Relaxed structures from a DFT study of interstitial Zr at the 90° Shockley partial in Si (Fd-3m)

They can include metastable forms and reference structures, such as a clean host or a free molecule. Learned potentials proposed many of the starting structures, and made any amorphous part.

The defect in the dipole's cell (Si576Zr), relaxed in r2SCAN:
577
Lattice="18.8433 -18.9121 -0.0004 21.0148 18.9121 -0.0003 0 0 15.3992" pbc="T T T"
Si 16.452 -12.996 0.036
Si 23.083 -12.988 0.044
Si 18.668 -12.205 0.034
Si 25.255 -12.152 0.04
Si 11.936 -9.829 0.024
Si 7.476 -6.652 0.045
Si 9.707 -5.787 0.043
Si 31.925 -3.239 0.047
Zr 30.422 0.996 0.005
Si 30.648 3.572 0.019
Si 30.712 5.934 0.024
Si 32.974 6.689 0.033
Si 26.248 9.068 0.003
Si 28.49 9.862 0.027
Si 15.187 12.139 0.023
Si 21.758 12.21 0.03
Si 17.355 12.983 0.028
Si 23.971 13.002 0.042
Si 21.005 -16.151 0.09
Si 16.549 -15.356 0.069
Si 9.698 -3.371 0.065
Si 5.071 -2.746 0.1
Si 31.794 -0.997 0.146
Si 35.353 2.738 0.073
Si 8.643 2.898 0.129
Si 4.337 3.571 0.096
Si 17.263 15.334 0.069
Si 23.876 15.361 0.08
Si 19.433 16.155 0.078
Si 37.956 -0.399 0.153
Si 2.483 0.404 0.175
Si 35.696 0.386 0.19
Si 4.739 -0.391 0.25
Si 9.09 0.62 0.529
Si 11.358 0.626 1.426
Si 15.739 -0.4 1.701
Si 26.474 -3.566 1.849
Si 13.151 -3.475 1.826
Si 19.902 -3.547 1.843
Si 28.674 -2.797 1.839
Si 15.451 -2.745 1.827
Si 22.138 -2.738 1.844
Si 28.971 -0.467 1.777
Si 22.37 -0.384 1.803
Si 17.999 0.387 1.772
Si 24.612 0.417 1.792
Si 18.277 2.735 1.827
Si 11.771 2.908 1.788
Si 20.51 3.546 1.847
Si 13.985 3.592 1.81
Si 14.049 5.931 1.848
Si 15.289 -9.849 1.924
Si 21.95 -9.842 1.922
Si 28.519 -9.798 1.874
Si 17.523 -9.062 1.917
Si 24.146 -9.031 1.916
Si 30.735 -6.787 1.871
Si 17.56 -6.698 1.88
Si 24.173 -6.685 1.884
Si 13.088 -5.855 1.879
Si 19.794 -5.906 1.877
Si 26.379 -5.907 1.867
Si 24.917 2.765 1.868
Si 27.192 3.548 1.926
Si 20.625 5.905 1.877
Si 27.302 5.91 1.918
Si 16.26 6.686 1.87
Si 22.855 6.703 1.89
Si 9.684 6.799 1.865
Si 16.288 9.027 1.906
Si 22.896 9.065 1.92
Si 11.902 9.808 1.87
Si 18.481 9.843 1.915
Si 25.126 9.855 1.934
Si 17.688 -16.148 2.002
Si 19.886 -15.351 2.006
Si 13.075 -13.036 1.966
Si 19.784 -12.995 1.965
Si 15.307 -12.224 1.955
Si 21.982 -12.197 1.962
Si 10.814 -9.022 1.955
Si 10.829 -6.618 1.957
Si 32.938 -6.054 1.977
Si 6.321 -5.884 1.976
Si 6.25 -3.512 2.012
Si 35.007 -2.767 1.997
Si 8.471 -2.648 2.025
Si 31.897 2.625 1.992
Si 5.436 2.769 2.031
Si 34.141 3.493 1.967
Si 7.564 3.662 2.04
Si 7.505 5.994 1.971
Si 29.571 6.649 1.977
Si 29.604 9.051 1.959
Si 18.449 12.197 1.951
Si 25.108 12.224 1.962
Si 20.644 12.999 1.96
Si 20.543 15.354 1.997
Si 22.738 16.152 2.01
Si 32.92 -3.738 2.07
Si 1.412 -0.401 2.091
Si 34.528 -0.428 2.081
Si 39.017 0.405 2.074
Si 32.159 0.247 2.215
Si 5.809 0.423 2.198
Si 8.088 -0.311 2.387
Si 12.373 -0.306 3.423
Si 27.859 0.347 3.632
Si 14.666 0.401 3.602
Si 12.029 -2.648 3.743
Si 19.064 -0.407 3.711
Si 25.631 -0.392 3.722
Si 21.309 0.407 3.736
Si 14.99 2.745 3.728
Si 10.768 3.757 3.738
Si 18.635 -9.849 3.847
Si 25.225 -9.824 3.845
Si 14.166 -9.055 3.845
Si 20.85 -9.054 3.842
Si 27.421 -9.05 3.802
Si 14.198 -6.673 3.808
Si 20.883 -6.696 3.808
Si 27.423 -6.731 3.791
Si 29.64 -6.053 3.787
Si 16.453 -5.908 3.8
Si 23.096 -5.891 3.804
Si 29.636 -3.749 3.757
Si 16.553 -3.545 3.759
Si 23.199 -3.537 3.774
Si 18.815 -2.759 3.766
Si 25.417 -2.746 3.761
Si 28.332 2.669 3.807
Si 21.582 2.758 3.778
Si 17.215 3.526 3.756
Si 23.834 3.558 3.797
Si 17.324 5.879 3.79
Si 23.956 5.92 3.817
Si 10.776 6.062 3.779
Si 12.995 6.737 3.778
Si 19.535 6.691 3.805
Si 26.204 6.709 3.846
Si 19.574 9.049 3.836
Si 13 9.057 3.798
Si 15.208 9.798 3.841
Si 21.786 9.849 3.848
Si 21.006 -16.152 3.937
Si 16.531 -15.362 3.911
Si 16.446 -13.001 3.884
Si 23.081 -12.991 3.893
Si 18.663 -12.21 3.882
Si 25.253 -12.157 3.89
Si 11.926 -9.857 3.875
Si 7.477 -6.648 3.898
Si 9.709 -5.785 3.894
Si 9.7 -3.37 3.915
Si 31.766 -2.898 3.94
Si 5.074 -2.747 3.948
Si 35.325 2.74 3.914
Si 30.684 3.348 3.906
Si 4.338 3.569 3.944
Si 30.708 5.777 3.885
Si 32.938 6.653 3.888
Si 26.246 9.081 3.864
Si 28.489 9.868 3.885
Si 15.19 12.123 3.892
Si 21.76 12.209 3.879
Si 17.348 12.993 3.877
Si 23.972 13.001 3.891
Si 17.255 15.349 3.92
Si 23.879 15.36 3.927
Si 19.427 16.158 3.925
Si 37.909 -0.401 3.979
Si 2.49 0.404 4.017
Si 35.623 0.379 4.005
Si 8.642 2.898 3.978
Si 4.745 -0.391 4.096
Si 31.244 -0.618 4.266
Si 9.091 0.62 4.378
Si 11.357 0.627 5.276
Si 29.021 -0.602 5.377
Si 15.738 -0.401 5.556
Si 17.999 0.384 5.632
Si 11.769 2.909 5.638
Si 28.52 -9.796 5.725
Si 30.737 -6.787 5.721
Si 17.56 -6.697 5.731
Si 24.165 -6.694 5.733
Si 13.087 -5.858 5.729
Si 19.793 -5.906 5.729
Si 26.371 -5.924 5.715
Si 26.432 -3.586 5.692
Si 13.151 -3.477 5.677
Si 19.901 -3.547 5.697
Si 28.645 -2.897 5.669
Si 15.452 -2.747 5.679
Si 22.136 -2.74 5.699
Si 22.368 -0.387 5.669
Si 24.606 0.414 5.655
Si 18.275 2.732 5.681
Si 24.943 2.757 5.712
Si 20.505 3.546 5.705
Si 27.241 3.507 5.73
Si 13.983 3.593 5.66
Si 14.048 5.932 5.7
Si 20.624 5.904 5.729
Si 16.261 6.679 5.72
Si 22.854 6.704 5.745
Si 9.684 6.8 5.716
Si 11.904 9.809 5.722
Si 17.685 -16.147 5.842
Si 13.085 -13.027 5.815
Si 19.783 -12.996 5.812
Si 15.313 -12.216 5.804
Si 21.981 -12.2 5.811
Si 15.293 -9.845 5.774
Si 21.946 -9.846 5.772
Si 17.525 -9.06 5.767
Si 10.813 -9.028 5.802
Si 24.142 -9.037 5.766
Si 10.829 -6.623 5.806
Si 32.921 -5.993 5.795
Si 6.321 -5.882 5.827
Si 32.865 -3.658 5.846
Si 34.994 -2.766 5.848
Si 31.942 2.642 5.848
Si 34.164 3.512 5.836
Si 27.321 5.88 5.758
Si 7.505 5.995 5.821
Si 29.588 6.623 5.803
Si 16.292 9.016 5.755
Si 29.609 9.031 5.802
Si 22.896 9.066 5.772
Si 18.48 9.844 5.762
Si 25.124 9.863 5.79
Si 18.451 12.199 5.794
Si 25.108 12.229 5.815
Si 20.646 13 5.806
Si 20.548 15.356 5.84
Si 19.884 -15.352 5.85
Si 6.251 -3.51 5.862
Si 8.471 -2.647 5.875
Si 1.409 -0.399 5.921
Si 39.012 0.406 5.891
Si 5.436 2.77 5.881
Si 7.563 3.663 5.891
Si 22.741 16.154 5.855
Si 34.604 -0.421 5.979
Si 5.811 0.424 6.045
Si 32.309 0.294 6.116
Si 8.089 -0.31 6.236
Si 12.368 -0.307 7.273
Si 28.053 0.306 7.394
Si 25.751 -0.39 7.518
Si 14.66 0.401 7.453
Si 27.427 -6.726 7.643
Si 29.646 -6.048 7.639
Si 29.654 -3.744 7.612
Si 16.556 -3.543 7.612
Si 23.211 -3.529 7.626
Si 18.819 -2.757 7.621
Si 25.433 -2.736 7.613
Si 12.027 -2.649 7.592
Si 19.072 -0.406 7.571
Si 21.322 0.406 7.6
Si 14.986 2.744 7.578
Si 28.385 2.658 7.626
Si 21.595 2.757 7.626
Si 17.21 3.523 7.606
Si 23.853 3.553 7.64
Si 10.768 3.759 7.589
Si 17.324 5.874 7.639
Si 10.775 6.064 7.63
Si 12.994 6.741 7.63
Si 16.457 -12.991 7.733
Si 23.081 -12.991 7.743
Si 18.671 -12.202 7.732
Si 25.254 -12.156 7.74
Si 11.931 -9.852 7.724
Si 18.641 -9.843 7.697
Si 25.226 -9.822 7.696
Si 14.17 -9.051 7.695
Si 20.856 -9.048 7.693
Si 27.423 -9.046 7.654
Si 7.478 -6.655 7.745
Si 14.201 -6.671 7.659
Si 20.89 -6.691 7.659
Si 16.456 -5.906 7.652
Si 23.104 -5.885 7.655
Si 9.708 -5.788 7.742
Si 30.721 3.374 7.741
Si 30.716 5.79 7.734
Si 23.962 5.915 7.666
Si 19.533 6.693 7.655
Si 26.214 6.692 7.682
Si 32.947 6.661 7.736
Si 12.999 9.062 7.65
Si 19.574 9.051 7.683
Si 26.25 9.069 7.707
Si 15.205 9.812 7.672
Si 21.785 9.852 7.697
Si 28.494 9.858 7.727
Si 15.183 12.142 7.702
Si 21.761 12.211 7.726
Si 17.352 12.989 7.72
Si 23.972 13.006 7.741
Si 21.001 -16.151 7.785
Si 16.555 -15.35 7.764
Si 9.698 -3.372 7.765
Si 31.793 -2.903 7.786
Si 5.074 -2.743 7.796
Si 37.974 -0.396 7.825
Si 35.362 2.753 7.766
Si 8.642 2.899 7.829
Si 4.335 3.569 7.794
Si 17.264 15.341 7.755
Si 23.88 15.364 7.775
Si 19.436 16.157 7.767
Si 4.741 -0.388 7.94
Si 2.485 0.405 7.856
Si 35.729 0.401 7.851
Si 31.331 -0.621 8.118
Si 9.087 0.621 8.229
Si 11.354 0.627 9.126
Si 29.111 -0.587 9.251
Si 15.734 -0.4 9.405
Si 26.46 -3.567 9.543
Si 13.15 -3.476 9.527
Si 19.915 -3.542 9.549
Si 28.679 -2.876 9.525
Si 15.45 -2.746 9.528
Si 22.438 -0.385 9.507
Si 17.993 0.387 9.48
Si 24.715 0.401 9.484
Si 18.274 2.734 9.529
Si 11.768 2.908 9.488
Si 20.505 3.548 9.546
Si 13.982 3.594 9.511
Si 14.047 5.933 9.549
Si 15.299 -9.839 9.624
Si 21.952 -9.84 9.622
Si 28.521 -9.792 9.576
Si 17.531 -9.054 9.618
Si 24.148 -9.029 9.617
Si 30.739 -6.773 9.578
Si 17.567 -6.692 9.581
Si 24.177 -6.684 9.584
Si 32.939 -6.022 9.628
Si 13.087 -5.857 9.578
Si 19.802 -5.9 9.58
Si 26.383 -5.908 9.567
Si 22.155 -2.734 9.552
Si 24.969 2.752 9.551
Si 27.265 3.493 9.554
Si 20.624 5.906 9.577
Si 27.332 5.871 9.595
Si 29.593 6.629 9.647
Si 16.259 6.681 9.563
Si 22.854 6.705 9.59
Si 9.683 6.803 9.567
Si 16.291 9.019 9.588
Si 22.896 9.067 9.619
Si 11.902 9.82 9.576
Si 18.481 9.842 9.61
Si 25.125 9.858 9.632
Si 18.455 12.196 9.638
Si 17.693 -16.142 9.699
Si 19.89 -15.347 9.705
Si 13.097 -13.019 9.661
Si 19.788 -12.991 9.663
Si 15.322 -12.209 9.654
Si 21.986 -12.195 9.662
Si 10.815 -9.026 9.65
Si 10.829 -6.621 9.655
Si 6.319 -5.881 9.673
Si 32.906 -3.702 9.665
Si 6.248 -3.509 9.71
Si 35.02 -2.776 9.684
Si 8.469 -2.647 9.724
Si 39.048 0.414 9.745
Si 31.975 2.641 9.67
Si 5.433 2.771 9.73
Si 34.185 3.522 9.682
Si 7.562 3.664 9.74
Si 7.505 5.996 9.672
Si 29.61 9.035 9.652
Si 25.107 12.227 9.662
Si 20.649 12.999 9.653
Si 20.553 15.354 9.685
Si 22.745 16.155 9.704
Si 1.431 -0.396 9.777
Si 34.701 -0.421 9.788
Si 32.451 0.306 9.89
Si 5.802 0.424 9.896
Si 8.082 -0.31 10.086
Si 12.367 -0.306 11.123
Si 28.154 0.319 11.312
Si 14.659 0.402 11.301
Si 12.026 -2.648 11.442
Si 19.081 -0.406 11.406
Si 25.829 -0.382 11.392
Si 21.336 0.404 11.421
Si 14.988 2.745 11.427
Si 10.767 3.758 11.438
Si 18.645 -9.839 11.547
Si 25.231 -9.815 11.547
Si 14.172 -9.049 11.544
Si 20.861 -9.044 11.543
Si 27.427 -9.035 11.505
Si 14.201 -6.669 11.507
Si 20.899 -6.685 11.509
Si 27.438 -6.712 11.496
Si 29.65 -6.013 11.498
Si 16.456 -5.904 11.5
Si 23.115 -5.875 11.507
Si 29.678 -3.7 11.482
Si 16.556 -3.542 11.459
Si 23.236 -3.519 11.48
Si 18.819 -2.756 11.466
Si 25.466 -2.722 11.472
Si 28.389 2.669 11.467
Si 21.593 2.757 11.465
Si 17.211 3.531 11.455
Si 23.849 3.55 11.468
Si 17.321 5.885 11.489
Si 23.961 5.913 11.509
Si 10.775 6.062 11.479
Si 12.993 6.741 11.479
Si 19.533 6.695 11.503
Si 26.214 6.689 11.517
Si 12.999 9.063 11.5
Si 19.572 9.052 11.534
Si 15.214 9.789 11.515
Si 21.785 9.852 11.547
Si 15.203 12.109 11.533
Si 21.006 -16.149 11.639
Si 16.552 -15.349 11.622
Si 16.46 -12.989 11.584
Si 23.084 -12.987 11.594
Si 18.675 -12.2 11.583
Si 25.256 -12.15 11.591
Si 11.933 -9.849 11.573
Si 7.474 -6.647 11.592
Si 9.707 -5.785 11.591
Si 9.697 -3.37 11.614
Si 31.855 -2.943 11.588
Si 5.072 -2.745 11.648
Si 35.355 2.751 11.621
Si 30.724 3.37 11.558
Si 4.338 3.572 11.646
Si 30.726 5.792 11.574
Si 32.953 6.664 11.582
Si 26.249 9.068 11.551
Si 28.488 9.869 11.569
Si 21.758 12.211 11.578
Si 17.361 12.982 11.567
Si 23.971 13.004 11.591
Si 17.28 15.334 11.597
Si 23.876 15.362 11.628
Si 19.448 16.155 11.614
Si 38.002 -0.395 11.674
Si 2.485 0.406 11.72
Si 35.769 0.404 11.686
Si 8.64 2.898 11.678
Si 31.447 -0.656 11.789
Si 4.74 -0.39 11.798
Si 9.085 0.62 12.079
Si 11.353 0.627 12.976
Si 15.739 -0.399 13.249
Si 29.379 -0.425 13.182
Si 22.411 -0.385 13.344
Si 18 0.388 13.319
Si 24.678 0.403 13.304
Si 11.769 2.908 13.337
Si 28.521 -9.795 13.424
Si 30.738 -6.771 13.426
Si 17.564 -6.693 13.43
Si 24.197 -6.663 13.434
Si 13.088 -5.855 13.427
Si 19.798 -5.902 13.427
Si 26.409 -5.87 13.418
Si 13.151 -3.474 13.375
Si 19.91 -3.544 13.394
Si 26.532 -3.516 13.397
Si 15.451 -2.744 13.376
Si 22.148 -2.735 13.393
Si 28.752 -2.729 13.386
Si 18.277 2.737 13.376
Si 24.938 2.753 13.39
Si 20.511 3.547 13.393
Si 27.221 3.501 13.37
Si 13.983 3.593 13.359
Si 14.048 5.931 13.398
Si 20.625 5.906 13.425
Si 27.316 5.879 13.442
Si 16.258 6.688 13.419
Si 22.856 6.703 13.436
Si 9.684 6.801 13.416
Si 11.901 9.82 13.426
Si 13.091 -13.025 13.509
Si 19.79 -12.989 13.515
Si 15.32 -12.214 13.504
Si 21.988 -12.189 13.512
Si 15.296 -9.842 13.473
Si 21.96 -9.832 13.472
Si 17.528 -9.057 13.467
Si 10.815 -9.021 13.496
Si 24.158 -9.014 13.467
Si 10.829 -6.617 13.504
Si 32.96 -6.079 13.461
Si 6.319 -5.883 13.525
Si 32.963 -3.774 13.453
Si 35.045 -2.784 13.532
Si 31.94 2.632 13.496
Si 34.168 3.509 13.55
Si 7.506 5.995 13.521
Si 29.574 6.652 13.464
Si 16.288 9.029 13.451
Si 22.895 9.065 13.468
Si 29.603 9.053 13.492
Si 18.481 9.843 13.463
Si 25.125 9.855 13.48
Si 18.451 12.196 13.495
Si 25.107 12.224 13.511
Si 20.645 13 13.508
Si 20.546 15.356 13.544
Si 17.694 -16.144 13.552
Si 19.891 -15.346 13.556
Si 6.248 -3.511 13.562
Si 8.468 -2.647 13.575
Si 1.418 -0.398 13.64
Si 34.751 -0.422 13.627
Si 32.507 0.277 13.6
Si 39.026 0.408 13.62
Si 5.435 2.77 13.582
Si 7.563 3.663 13.591
Si 22.739 16.154 13.56
Si 5.805 0.423 13.75
Si 8.084 -0.311 13.938
Si 12.371 -0.306 14.971
Si 14.664 0.401 15.149
Si 27.878 0.348 15.244
Si 27.434 -6.717 15.343
Si 29.645 -6.011 15.346
Si 16.457 -5.903 15.349
Si 29.659 -3.688 15.326
Si 16.556 -3.541 15.307
Si 23.212 -3.533 15.322
Si 18.817 -2.755 15.312
Si 25.443 -2.759 15.315
Si 12.027 -2.648 15.292
Si 19.073 -0.404 15.253
Si 25.66 -0.41 15.258
Si 21.323 0.407 15.267
Si 14.99 2.745 15.276
Si 21.593 2.758 15.317
Si 17.214 3.529 15.304
Si 23.849 3.554 15.326
Si 10.769 3.758 15.288
Si 17.323 5.883 15.34
Si 10.777 6.063 15.328
Si 12.995 6.738 15.327
Si 13.001 9.059 15.347
Si 18.639 -9.845 15.396
Si 25.23 -9.816 15.395
Si 14.176 -9.043 15.394
Si 20.855 -9.05 15.392
Si 27.427 -9.039 15.352
Si 14.203 -6.664 15.357
Si 20.889 -6.693 15.356
Si 23.104 -5.886 15.353
Si 28.218 2.785 15.369
Si 23.958 5.916 15.359
Si 19.535 6.693 15.354
Si 26.209 6.691 15.374
Si 19.573 9.051 15.385
Si 15.207 9.81 15.384
Si 21.785 9.85 15.397
